Calculated properties

| Formula | Case | Functional | Remark | Binding energy (positive if bound) relative to 2 separate atoms of interstitial H 5.0 Å into the amorphous GeO2 (Fermi level at the VBM of Ge) [eV] | Binding energy (positive if bound) relative to 2 separate atoms of interstitial H 5.0 Å into the amorphous GeO2 (Fermi level at mid-gap of Ge) [eV] | Binding energy (positive if bound) relative to 2 separate atoms of interstitial H 5.0 Å into the amorphous GeO2 (Fermi level at the CBM of Ge) [eV] |
|---|---|---|---|---|---|---|
| an O vacancy with added 2 H near the interface of GeO2 on Ge(001) | 0.4 Å into the amorphous GeO2 from interface 1 | r²SCAN | one site in one model; not checked against measurements | 1.10 | 1.37 | 1.29 |